Calculated properties

Formula; Symmetry; Method; Volume-normalised absorption cross-section of a small spherical particle in water over 400–700 nm [μm²/μm³]; Volume-normalised absorption cross-section of a small spherical particle in water over 700–1350 nm [μm²/μm³]
tetragonal In₈Ga; I4/mmm; r2SCAN meta-GGA; 3.4; 1.1
tetragonal MgHf₄Ru₅; P4/mmm; r2SCAN meta-GGA; 11; 6.4